Calculated properties

| Formula | Space group | Method | Result |
|---|---|---|---|
| NaRhS2 | R3m | r2SCAN meta-GGA | ρ_calc 4.40 g/cm³; energy above the convex hull of competing phases 25 meV per atom; energy of cohesion 4.02 eV atom⁻¹ |
| trigonal TlSiP | P-3m1 | optB86b-vdW | ρ_calc 6.23 g/cm³; energy above the convex hull of competing phases 22 meV per atom; DOS at the Fermi level 0.30 per eV per atom |
| rhombohedral Th2Rb2P3F | R-3m | r²SCAN, of the electrons alone, at long wavelengths | refractive index 2.710; linear birefringence 0.949 |
| tetragonal TlAlF4 (thallium tetrafluoroaluminate) | I4/mcm | HSE06 hybrid DFT | ΔHf -3.12 eV atom⁻¹ |
| hexagonal Ga2La | P6/mmm | r2SCAN meta-GGA | ħω_p (r²SCAN) 3.84 eV; 300 K resistivity of 8-nm-wide square nanowires calculated with the r²SCAN functional 62.4 micro-ohm cm; ρph(77 K) from Ziman's formula with r2SCAN 11.33 micro-ohm cm; temperature coefficient of the phonon-limited resistivity at 300 K in r2SCAN 0.34 % per K; electron transport lifetime τtr at 300 K (Drude model, r2SCAN) 6.2 fs; electrical resistivity anisotropy ratio (max/min) 2.09 |
| cubic PdLiTe | F-43m | r2SCAN meta-GGA | ΔHf -0.71 eV atom⁻¹ |
| tetragonal InPd5As | P4/mmm | r2SCAN meta-GGA | ρ_calc 10.60 g/cm³; energy above the convex hull of competing phases -43 meV per atom; energy of cohesion 4.21 eV atom⁻¹; DOS at the Fermi level 0.15 per eV per atom |
| monoclinic Ta2InTbO8 | P2 | r2SCAN meta-GGA | volume 12.4 A^3/atom |